Computed values

[SCAN] rhombohedral tantalum(II) oxide (R3̄m): near-Fermi-level density of states (DOS, window half-width ≈ 0.2 eV) = 0.399 states/eV per atom, Fermi-surface average of vF = 8.225 10⁵ m/s
[r2SCAN] CoCuSn8 (C222): near-Fermi-level density of states (DOS, window half-width ≈ 0.2 eV) = 0.442 states/eV per atom
[LDA] WAl (P4/nmm): near-Fermi-level density of states (DOS, window half-width ≈ 0.2 eV) = 0.476 states/eV per atom, Fermi-surface average of vF = 4.589 10⁵ m/s
[HISS] TiCo2Al3 (P4/mmm): near-Fermi-level density of states (DOS, window half-width ≈ 0.2 eV) = 0.312 states/eV per atom
[LDA] hexagonal dinickel phosphide (P6̄2m): near-Fermi-level density of states (DOS, window half-width ≈ 0.2 eV) = 0.579 states/eV per atom
[LDA] tetragonal Pd₃Pt (I4/mmm): near-Fermi-level density of states (DOS, window half-width ≈ 0.2 eV) = 1.971 states/eV per atom, Fermi-surface average of vF = 2.789 10⁵ m/s
[r²SCAN+SOC] tetragonal CuBiOTe (P4/nmm): near-Fermi-level density of states (DOS, window half-width ≈ 0.2 eV) = 0.102 states/eV per atom
[PBEsol] tetragonal TiPd₂ (I4/mmm), +3% uniaxial strain along [100]: near-Fermi-level density of states (DOS, window half-width ≈ 0.2 eV) = 0.577 states/eV per atom, Fermi-surface average of vF = 3.610 10⁵ m/s, uniaxial tensile stress (negative in compression) = -2.245 GPa